Crystal & Case & Functional & Remark & Initial-state Ga 1s core-level binding energy shift relative to the Ga average in the defect-free film [eV] & ΔE$_B$(Ga 1s, initial state) with respect to the same site in the defect-free cell [eV] \\
\hline
amorphous oxide of In and Ga in the atomic ratio 1:1 & Ga atom (bonded to 4 O; 3.70 Å from the defect) at an O vacancy holding two H (charge +2; as one H on metal and a hydroxyl; the missing O was bonded to 3 Ga; nearest metals Ga at 1.9 Å, Ga at 2.0 Å, Ga at 2.4 Å, In at 3.3 Å and Ga at 3.3 Å) & r²SCAN & not checked against measurements; a learned potential made the glass; without the cell's charged background, about 0.2 eV higher per unit of positive charge; with the core hole its sign may differ & 0.39 & 0.25 \\
amorphous oxide of Ga and Zn in the atomic ratio 5:1 & Ga atom (bonded to 4 O; 2.83 Å from the defect) at an O vacancy holding one H (charge +1; as H on metal; the missing O was bonded to 2 Ga and 1 Zn; nearest metals Ga at 1.6 Å, Zn at 2.3 Å, Ga at 2.8 Å, Ga at 2.8 Å and Ga at 3.2 Å) & r²SCAN & not checked against measurements; a learned potential made the glass; without the cell's charged background, about 0.2 eV higher per unit of positive charge; with the core hole its sign may differ & 0.35 & 0.09 \\
amorphous oxide of In and Ga in the atomic ratio 1:5 & Ga atom (bonded to 4 O; 3.22 Å from the defect) at an O vacancy holding one H (charge +1; as H on metal; the missing O was bonded to 1 In and 2 Ga; nearest metals Ga at 1.7 Å, In at 2.1 Å, Ga at 2.3 Å, Ga at 3.2 Å and Ga at 3.4 Å) & r²SCAN & not checked against measurements; a learned potential made the glass; without the cell's charged background, about 0.2 eV higher per unit of positive charge; with the core hole its sign may differ & 0.19 & 0.05 \\
Ga$_2$O$_3$ in the amorphous state & Ga atom (bonded to 5 O; 2.91 Å from the defect) at an O vacancy holding two H (charge +2; as one H on metal and a hydroxyl; the missing O was bonded to 3 Ga; nearest metals Ga at 1.9 Å, Ga at 2.3 Å, Ga at 2.5 Å, Ga at 2.7 Å and Ga at 2.9 Å) & r²SCAN & not checked against measurements; a learned potential made the glass; without the cell's charged background, about 0.2 eV higher per unit of positive charge; with the core hole its sign may differ & 0.02 & 0.14 \\
amorphous oxide with a metal composition of In:Ga:Zn = 1:4:1 & Ga atom (bonded to 5 O; 3.93 Å from the defect) at an O vacancy holding one H (charge -1; as H on metal; the missing O was bonded to 1 In, 2 Ga and 1 Zn; nearest metals Zn at 2.1 Å, In at 2.2 Å, Ga at 2.2 Å, Ga at 2.8 Å and Zn at 3.1 Å) & r²SCAN & not checked against measurements; a learned potential made the glass; it may ionize in a larger cell; metals trap two of the electrons, and in HSE06 such forms are almost never as stable as charge +1; without the cell's charged background, about 0.2 eV higher per unit of positive charge; with the core hole its sign may differ & -0.04 & -0.08 \\
amorphous In-Ga oxide (In:Ga = 1:2) & Ga atom (with a share of the trapped electrons; neighbours O at 1.83, 1.84 and 1.92 Å; nearest metal In at 2.54 Å; 3.7 Å from the defect) at interstitial H (charge -1; as a hydroxyl; nearest metals Ga at 2.4 Å, Ga at 2.4 Å, Ga at 2.5 Å, In at 2.6 Å and Ga at 3.1 Å) & r²SCAN & not checked against measurements; a learned potential made the glass; metals trap two of the electrons, and in HSE06 such forms are almost never as stable as charge +1; includes a lasting rearrangement of the glass; without the cell's charged background, about 0.2 eV higher per unit of positive charge; with the core hole its sign may differ & -0.09 & 0.03 \\
amorphous oxide with a metal composition of In:Ga:Zn = 2:3:1 & Ga atom (bonded to 5 O; 3.77 Å from the defect) at an O vacancy holding two H (charge 0; as two H on metals; the missing O was bonded to 1 In, 2 Ga and 1 Zn; nearest metals Ga at 2.0 Å, Ga at 2.2 Å, In at 2.3 Å, Zn at 2.8 Å and Ga at 3.4 Å) & r²SCAN & not checked against measurements; a learned potential made the glass; with the core hole its sign may differ & -0.40 & 0.11 \\
amorphous oxide of Ga and Zn in the atomic ratio 2:1 & Ga atom (bonded to 4 O; 2.82 Å from the defect) at an O vacancy holding two H (charge 0; as two H on metals; the missing O was bonded to 3 Ga; nearest metals Ga at 1.8 Å, Ga at 2.1 Å, Ga at 2.2 Å, Zn at 3.4 Å and Ga at 3.5 Å) & r²SCAN & not checked against measurements; a learned potential made the glass; with the core hole its sign may differ & 0.44 & 0.11 \\